Calculated properties

We ran RPBE//r2SCAN+rVV10 on the reaction O-Zr(C5H5)(NMe2)2* + H2O → O-Zr(C5H5)(NMe2)(OH)* + HNMe2 (co-reactant's ligand exchange; following O-H* + ZrCp(NMe2)3 → O-Zr(C5H5)(NMe2)2* + HNMe2; the grafted Zr is bonded to two O of the surface) on m-HfO2(-111) surface with mixed hydroxylation, 2.3 bridging and 2.3 terminal OH per nm² (1.31 nm² cell) (remark: not checked against measurements) and found that its adsorption energy before reaction, E(adsorbed) − E(separated) is -0.60 eV, its net reaction energy including product desorption, from separated reactants to separated products is -1.74 eV and its energy change from separated reactants to products still adsorbed on the surface is 0.43 eV.

When an O atom (bonded to 3 In and 1 Zn at 1.99 to 2.43 Å) in amorphous ternary oxide containing indium and zinc in a mole ratio of 1 to 2 (defect-free, quenched sample 7) is calculated with HSE06 on r2SCAN geometries (remark: such values missed their lab check; a learned potential made the glass), the ¹⁷O quadrupole coupling constant (C_Q) is 3.26 MHz.

When a Si atom (bonded to 2 Si at 2.34 to 2.38 Å and 1 Ge at 2.40 Å; 0.0 Å from the defect's centre; 0.3 Å into the Si0.75Ge0.25 from the interface) at a Si dangling bond (backed by two Si and one Ge) (charge -1; 0.3 Å into the Si0.75Ge0.25 from the interface) in a stack of nitrided SiO2 on Si0.75Ge0.25(110) pseudomorphic to Si is calculated with HSE (remark: one small model of the interface), the ground-state Si partial charge from intrinsic atomic orbitals is -0.29 e.

When solid Ti(C8H14NO2)2(NEt2)2 (C8H14NO2 has SMILES COCCN=C(C)C=C(C)[O-]) (molecular crystal, space group P21/c, 4 formula units per primitive cell, hypothetical packing copied from the Zr analogue) is calculated with rev-vdW-DF2, the d_avg(Ti–O) is 1.963 angstrom, the d_avg(Ti–N) is 2.126 angstrom, the minimum intermolecular H–H distance is 2.20 angstrom, the intermolecular d_min(C···H) is 2.80 angstrom and the minimum intermolecular C–C distance is 3.53 angstrom.

When the aqueous oxidation of the Ge-H bond of GeH(SiH3)2-H (a SiGe cluster model) by H2O2 with NH3 (3 further explicit waters, etchant at 1 mol/L, its parts already together, one-step oxidation) is calculated with r2SCAN-D4/SMD//B3LYP-D4 (remark: this method missed its lab check), the Gibbs energy change ΔG for forming the prereaction complex from the separated reactants at 25 °C is 29.4 kJ mol⁻¹, the ΔG‡ (separated-reactant reference), Ge-O and H-O formation with Ge-H and O-O rupture and H transfer, 25 °C is 99.0 kJ mol⁻¹ and the ΔG(separated reactants → product complex) at 25 °C is -324.3 kJ mol⁻¹.

When a Ga atom (bonded to 4 O; 3.76 Å from the defect) at an O vacancy (charge 0; the missing O was bonded to 2 Ga and 1 Zn; nearest metals Ga at 1.5 Å, Ga at 1.6 Å, Zn at 2.7 Å, Ga at 3.0 Å and Ga at 3.5 Å) in amorphous oxide with a metal composition of In:Ga:Zn = 1:4:1 is calculated with LAK on r2SCAN geometries (remark: such values missed their lab check; a learned potential made the glass), the NQCC C_Q for Ga-71 is 20.2 MHz.

We ran ωB97M-V//ωB97X-D3(BJ) on the gas-phase protolysis Ti(CH3)2Cp2 + CH3OH → Ti(CH3O)(CH3)Cp2 + CH4 (remark: this method missed its lab check on activation energies) and found that its activation enthalpy ΔH‡ at 298 K for the singlet pathway from isolated reactants is 71.5 kJ mol⁻¹.

We ran r2SCAN-D4/SMD//B3LYP-D4 on the H3PO4-assisted Si(OH)3-NHSiF3 + H2O reaction (aqueous Si–N cleavage, silicon nitride cluster model) (3 further explicit waters, etchant at 1 mol/L, associative path) (remark: this method missed its lab check; ωB97M-V's Si-N barriers are far below those from measured etch rates) and found that its Gibbs free energy of activation ΔG‡ at 25 °C for the greatest climb from the reactants or any previously reached minimum is 64.4 kJ mol⁻¹ and its log10 of the per-bond transition state theory rate in s⁻¹ at 25 °C in 1 M etchant is 1.5.

We ran r2SCAN+rVV10 on rev-vdW-DF2 geometries on an ordered monolayer of the amine C4H11N (R-NH2 → RNH2*, R = butyl) on unmodified tantalum (110) (3.72 molecules per nm², 2 per cell) (remark: not checked against measurements) and found that its per-molecule reaction energy ΔEr (from the uncoated surface and gaseous reactant, ΔEr < 0 favorable) is -1.38 eV and its work function Φ of the uncoated substrate is 5.01 eV.

We ran HSE on an As dangling bond (backed by two Ga and one In) with O in place of the As near the interface of Al2O3 on In0.5Ga0.5As(110) (1.0 Å into the In0.5Ga0.5As from interface 2, the lower (110) face of In0.5Ga0.5As against Al2O3) (remark: one site in one model; one charge is only metastable; the defect moves or rebonds away from this site; this method missed its lab check) and found that its Fermi level position above the In0.5Ga0.5As VBM where the stable charge state changes between -1 and -2 is -0.47 eV.

When a substitutional titanium impurity at the gallium site in β-gallium oxide (C2/m, monoclinic) (charge 0, spin 1/2, on the Ga site with 6 O at a mean 2.00 Å, about Cs symmetry, nucleus: O with 2 Ga at 1.82 to 1.93 Å and 1 Ti at 2.01 Å, 2.01 Å from the atom with the most spin, mean of 2 alike) is calculated with r2SCAN on HSE06 geometries (remark: in a test radical the isotropic part was over 25% off the all-electron value), the isotropic part of the ¹⁷O hyperfine tensor is 2.09 MHz and the axial component of the ¹⁷O hyperfine tensor, (A∥ − A_iso)/2 is -1.98 MHz.

We ran r²SCAN on an extra Ca atom in hydrogenated amorphous silicon, with 10% H (charge +1, Fermi level at mid-gap, mean over cells' lowest sites) (remark: not checked against measurements; a learned potential made the glass; the glass settled further in some cells; charge or spin leaves the guest in some cells) and found that its formation energy in the Ca-rich limit (bulk Ca reference) is -1.33 eV and its solution energy referenced to the isolated Ca atom is -3.44 eV.

We ran r²SCAN on an O vacancy (V_O) near the interface in La-doped HfO2 on SiO2 on Si(001) (1.0 Å into the amorphous HfO2 from interface 2, the first interface of SiO2 with HfO2, total charge 0, reaction: the O vacancy + H2 → 2 H on its cations) (remark: one path at one site in one model; not checked against measurements) and found that its initial-state energy on the reaction path, measured from the bare neutral site and isolated H2 is 0.16 eV, its transition-state energy relative to the isolated neutral site and gas-phase H2 is 0.60 eV and its FS energy referenced to the separated reactants, neutral site and gas-phase H2 is -0.48 eV.

We ran HSE06 on r2SCAN geometries on an O atom (bonded to 1 In and 3 Zn; 3.91 Å from the defect) at interstitial H (charge -1; as H on metal; nearest metals Zn at 1.6 Å, Zn at 2.4 Å, Zn at 2.4 Å, Zn at 2.7 Å and Zn at 3.2 Å) in amorphous ternary oxide containing indium and zinc in a mole ratio of 1 to 3 (remark: such values missed their lab check; a learned potential made the glass; usually not the lowest form at this charge; includes a lasting rearrangement of the glass) and found that its ¹⁷O quadrupole coupling constant (C_Q) is -2.86 MHz.

When a C atom (bonded to H and 2 C; one of 4 alike) of intact adsorbed MgCp2 on bare, unpassivated (10-10) GaN (coverage 1.01 per nm²) is calculated with HSE06 ΔSCF on r2SCAN+rVV10 geometries (remark: not checked against measurements; partly dissociated, with a bond stretched by over 18%), the ΔEB(C 1s) relative to C bound to H, 2 C and Mg in the free Mg(C5H5)2 molecule is -0.56 eV.

When gaseous Ge(SiH3)2 (name: bis(silyl)germanium) is calculated with binary-encounter-Bethe (BEB) theory on G0W0 levels//ωB97X-D3(BJ) (remark: this method missed its lab check), the maximum total electron ionization cross section σ_max is 14.3 Å².

When decomposition of adsorbed Ni(PF3)4 to adsorbed Ni(PF3)3 and adsorbed PF3 on Ni/Si-terminated NiSi(111) is calculated with harmonic transition-state theory on rev-vdW-DF2 (remark: this method missed its lab check on barriers), the log10 of the reaction probability per gas-surface collision at 300 °C is -9.3.

We ran r2SCAN+rVV10 on a shorted capacitor of tetragonal (P42/nmc) Hf0.5Zr0.5O2 (100) between O-ended IrO2(100) electrodes (8 cation planes thick, ordered alloy, clamped to the polar phase's lattice, pseudocubic indices, fourfold axis in the plane along the polar phase's long axis, rutile IrO2 strained to fit the film, abrupt single-domain model, planes counted from an interface, mean of both sides) (remark: not checked against measurements; an electrode reconstructed) and found that its layer-averaged cation Bader charge (cation layer 1) is 2.64 e, its layer-averaged cation Bader charge (cation layer 2) is 2.67 e, its layer-averaged cation Bader charge (cation layer 3) is 2.67 e and its layer-averaged cation Bader charge (cation layer 4) is 2.67 e.

We ran r2SCAN+rVV10 on initially bare ZrN(100) with 9.5 N per nm² removed and 3 F put in place of each (0.84 nm² cell) (remark: a rebuilt layer, which a real surface needn't reach; its electronic state is in doubt) and found that its number of severed backbonds in the slab cell is 3.

When an O atom (bonded to 4 In; 2.94 Å from the defect) (the lower in coupling of 2 such) at an O vacancy holding two H (charge 0; as two H on metals; the missing O was bonded to 4 In; nearest metals In at 2.2 Å, In at 2.2 Å, In at 2.2 Å, In at 2.4 Å and In at 3.7 Å) in amorphous In-Ga oxide (In:Ga = 3:1) is calculated with LAK on r2SCAN geometries (remark: such values missed their lab check; a learned potential made the glass), the ¹⁷O quadrupole coupling constant (C_Q) is -1.72 MHz.

When the band of the Ru-C stretch of C bonded to O and Ru (one mode per cell) at the reacting site before the step W(CO)5* → W(CO)4* + CO* (earlier: W(CO)6 dissociates at its bond to CO) on Ru(0001) (clean) (1.0 nm² cell) is calculated with rev-vdW-DF2 (remark: such values missed their lab check in r2SCAN+rVV10), the harmonic frequency is 473 cm⁻¹.

We ran r2SCAN molecular dynamics on the recoil ejection of H2O from the surface of α-cristobalite SiO2(101) with 4.9 single silanols per nm², then modified (added HCl: 0.6 per nm²) (kick along the outward normal to the group H2O as a whole, which has no covalent bonds to the surface and whose O lies 0.34 Å below the highest atom, 1.63 nm² cell at 0 K, one trajectory after a recoil of 0.7042 eV) (remark: may be off, as the trajectory didn't conserve energy well) and found that its maximum retarding force on the recoiling H2O fragment is 0.40 eV/Å, its vertical displacement of H2O at maximum force is 0.81 angstrom, its emission angle θ with respect to the surface normal as the H2O comes clear is 14 deg, its in-plane centre-of-mass kinetic energy of the H2O group as it comes free is 0.01 eV, its KE_rot + KE_vib of H2O as it clears the surface is 0.01 eV and its kinetic energy in the slab upon escape of the H2O species is 0.02 eV.

We ran PBEsol on r2SCAN geometries on C on O's site (1.4 Å outside the electrode's outer plane; nearest its centre are C at 0.0 Å, Si at 1.8 Å and Mo at 2.1 Å) in a stack of Mo(110)/a-SiO2/Mo(110) MIM structure with 1.8 added oxygen atoms per nm² (remark: atoms' shifts narrowly missed their lab check; one small model of the interface; the stack has a lower, rebuilt form) and found that its initial-state Mo 3d XPS shift produced by the defect at a single atomic site 3.7 Å from its center is -0.02 eV, its initial-state Mo 3d XPS shift produced by the defect at a single atomic site 3.8 Å from its center is 0.04 eV, its initial-state O 1s XPS shift produced by the defect at a single atomic site 4.0 Å from its center is -0.07 eV and its initial-state Mo 3d XPS shift produced by the defect at a single atomic site 4.2 Å from its center is 0.00 eV.

We ran r2SCAN with a full core hole on an O atom (neighbours Ga at 1.87 Å (which has 4 O), In at 2.08 Å (5 O), In at 2.19 Å (6 O); 3.76 Å from the defect) at an O vacancy (charge 0; the missing O was bonded to 2 In, 1 Ga and 1 Zn; nearest metals Zn at 1.5 Å, Ga at 1.6 Å, In at 2.7 Å, In at 2.7 Å and Zn at 3.2 Å) in amorphous oxide with a metal composition of In:Ga:Zn = 2:1:2 (1 eV broadening, energy scale calibrated to ZnO's measured peak) (remark: such values missed their lab check; a learned potential made the glass) and found that its O K-edge XANES onset energy at σ = 0.25 Mb is 531.65 eV, its O K-edge XAS centroid (528–548 eV) is 538.36 eV, its O K-edge NEXAFS peak position (1st of 3) is 533.8 eV, its O K-edge XAS peak position (peak 2 of 3) is 537.7 eV and its photon energy at the 3rd of 3 O K-edge absorption maxima is 546.4 eV.